compound & space group & case & functional & remark & result \\
\hline
Y5Si3 & P63/mcm & r2SCAN structure & HSE & - & ballistic conductance per unit area across the (0001) plane 0.200 ×10¹⁵ S/m²; ballistic conductance per unit area across the (10-10) plane 0.157 ×10¹⁵ S/m²; ballistic conductance per unit area across the (11-20) plane 0.157 ×10¹⁵ S/m²; ballistic conductance per unit area across the (10-11) plane 0.192 ×10¹⁵ S/m² \\
CuInP2S6-type monolayer of CuInP2Se6 & - & relaxed from a polar start, dipole pointing up & PBEsol with spin-orbit coupling & not checked against measurements & theoretical band gap E_g 0.95 eV \\
reaction Si(CH3)4 + HF → CH4 + SiF(CH3)3 in aqueous solution & - & undissociated molecules at 1 mol/L in pure water, no explicit solvent & LC-ωPBE-D3(BJ)/SMD//B3LYP-D4 & checked against only a few measurements; the continuum hydrates HF too weakly & free energy of reaction ΔG_r (T = 25 °C) -139.0 kJ/mol \\
Hf(N(CH3)2)2 adsorbed on Si-terminated HfSi(210) (axes b < c < a) & - & - & optB88-vdW//rev-vdW-DF2 & the same calculation in rev-vdW-DF2 missed its lab check & ΔE_f [Hf(s), CH4(g), NH3(g), H2(g) reference] 1.17 eV \\
Ta30Al45N25 in amorphous form & - & melt-quenched, atoms at rest & PBEsol + Kubo-Greenwood & the same calculation in r2SCAN missed its lab check on glasses; a learned potential made the glass & residual resistivity 242 micro-ohm cm \\
the reaction Cu(acac)2* + H* → Cu(acac)* + Hacac* on Al-terminated θ-CuAl2(001) & - & Hacac: acetylacetone (enol), acac: acetylacetonate & harmonic transition-state theory on optB88-vdW//rev-vdW-DF2 & the same calculation in rev-vdW-DF2 missed its lab check on barriers; the surface itself rearranges; the barrier may be far too high, as the path may not begin at the reactant's lowest pose & log10 of the reverse reaction rate per site in s⁻¹ at unit coverages and 300 °C -9.3 \\
gaseous MoHF5⁻ & - & doublet, anion of: pentafluorohydridomolybdenum & ωB97X-D3(BJ) & - & ZPVE 0.480 eV; harmonic wavenumber of the lowest-frequency vibration 114 cm^-1; highest harmonic vibrational frequency 1931 cm^-1 \\
a 2-atom Ti cluster on Si(100)-(2×1), with one H on each dimer atom & - & lowest form found, including any reaction with the surface & HSE06+D3(BJ)//r2SCAN+rVV10 & the same calculation in r2SCAN+rVV10 missed its lab check; it reacts with the surface, and a lower structure may well be missing & cohesive energy per atom of the adsorbed cluster, including its bonding to the surface, vs. free atoms (positive = bound) 3.59 eV \\